{"formula": "PaLaGe2O8", "sg": "I-4m2", "xc": "r2SCAN meta-GGA", "average Bader volume of La [Å^3]": 16.9, "average Bader volume of Pa [Å^3]": 15.1, "average Bader volume of Ge [Å^3]": 8.2, "average Bader volume of O [Å^3]": 15.0}